First-principles data

PBEsol run on cobalt disilicide (CoSi2) (space group Fm-3m), randomly placed Ge atoms on Si sites, 12.1 defects per 100 lattice sites, i.e. 18% of the Si sublattice finished: d_min(Ge–Ge) = 2.68 Å, closest Ge···Co contact = 2.31 Å, closest Ge···Si contact = 2.64 Å, d_min(Co–Co) = 3.68 Å, closest Co···Si contact = 2.25 Å, d_min(Si–Si) = 2.60 Å